Computed values

Within r2SCAN+rVV10, a Cl atom (bonded to Al, and to Ge of the surface) of intact adsorbed AlMe2Cl on Ge(100)-p(2×2) (clean, buckled dimers) (surface concentration Γ = 0.78 nm⁻²) (remark: at best metastable, as a reacted form is lower) is found to have a chlorine–aluminum bond length of 2.37 Å, an adsorbate–surface Cl–Ge bond length of 2.42 Å and a vertical position with respect to the top non-H surface atom prior to adsorption of 1.5 Å. ZrO₂:(Ca,Ta) in the polar Pca2₁ phase, on 6.25% and 12.5% of cation sites respectively (unstressed, a single quasi-random Zr₂₆Ta₄Ca₂O₆₄ supercell, uniform P reversal in which polar and spacer layers trade places) was studied in r2SCAN+rVV10 (remark: this method missed its lab check; the saddle didn't fully converge; another path to the same state is lower; real films switch at far lower fields), where its forward intrinsic coercive field (maximum-slope estimate from the switching path) equals 8.2 MV/cm and its Ec,int from the path's maximum slope, backward direction equals 10.0 MV/cm. An O atom (bonded to 2 In and 1 Zn; 3.44 Å from the defect) at an O vacancy (charge 0; the missing O was bonded to 2 In and 1 Zn; nearest metals Zn at 1.2 Å, In at 1.9 Å, In at 2.1 Å, Zn at 3.2 Å and Zn at 3.4 Å) in In-Zn-O in the amorphous phase (In:Zn at. ratio 1:3) was studied in LAK on r2SCAN geometries (remark: such values missed their lab check; a learned potential made the glass), where its nuclear quadrupole coupling constant C_Q of ¹⁷O equals 4.24 MHz. near-interface V_Al, Si₃N₄ on the polar faces of Al₀.₂₅Ga₀.₇₅N (Al₀.₂₅Ga₀.₇₅N side of interface 2, the N-face (0001̄) of Al₀.₂₅Ga₀.₇₅N facing Si₃N₄, 1.4 Å in, 4 N neighbours) was studied in TASK (remark: one site in one model; a metastable level in HSE06; includes a wider rearrangement of the stack; a broken-symmetry spin state; the same calculation in HSE06 missed its lab check), where its (+1/0) charge transition level above the VBM of Al₀.₂₅Ga₀.₇₅N equals 1.30 eV and its (0/-1) charge transition level above the VBM of Al₀.₂₅Ga₀.₇₅N equals 1.41 eV. The reaction O-H* + HfCl4 → O-HfCl3* + HCl (first ligand exchange) on hydroxylated monoclinic HfO₂(1̄11) with 2.3 terminal and 2.3 bridging OH/nm² (1.31 nm² surface cell) was studied in RPBE//r2SCAN+rVV10 (remark: not checked against measurements; other bonds change too), where its energy of adsorption before reaction, with negative values for bound states equals -0.46 eV. Rh on In's site in zinc-blende InP [F-43m] (net spin 0 μB at charge +2 and 1 μB at charge +1) was studied in DFT (r2SCAN), where its configuration-coordinate difference ΔQ between the q = +2 and q = +1 equilibrium geometries equals 2.30 amu^½ Å and its maximum atomic displacement between charge states +2 and +1 equals 0.11 Å. A Si–Cl defect pair (Si(Al)–Cl(O)) in α-Al₂O₃ (charge +1, spin 1/2, about C1 symmetry, nucleus: O with 3 Al at 1.81 to 1.92 Å, 2.46 Å from the atom with the most spin) was studied in DD-PBE0 on HSE06 geometries (remark: this charge is never the stable one), where its ¹⁷O isotropic hyperfine coupling constant equals -47.5 MHz, its anisotropic ¹⁷O hyperfine coupling constant b (A∥ = a + 2b) equals -8.25 MHz, its ¹⁷O NQCC equals 2.93 MHz and its site spin magnetisation (Voronoi-cell integration) equals 0.064 electrons. an O vacancy close to the o-HfO₂(100)/a-SiO₂ heterointerface (layer: amorphous SiO₂, distance from interface 1: 4.4 Å, bonded atoms: 2 Si) was studied in HISS (remark: one site in one model; not converged with the cell's size; the same calculation in HSE06 missed its lab check), where its spacing of the (q/q−1) and (q+1/q) charge transition levels, U_eff = ε(q/q−1) − ε(q+1/q), at q = +1 equals 0.05 eV.